DFT results

## Mg$_3$HfTi$_2$Ag$_6$ (Cmmm, No. 65), -2% uniaxial strain along [100]
HISS results
magnetic moment: 0.28 μB per atom

## ordered MnTe$_{0.375}$Se$_{0.625}$ (Cm, No. 8)
HSE06 results
remark: not the ground state
magnetic moment: 2.37 μB per atom

## Bi$_2$RuAlO$_6$ (R$\bar{3}$m, No. 166), on the lattice of Bi2RuFeO6
AM05 results
magnetic moment: 0.10 μB per atom

## TbMnSb$_2$ (P4/nmm, No. 129), +2.4% biaxial strain in the (001) plane
HISS results
magnetic moment: 1.61 μB per atom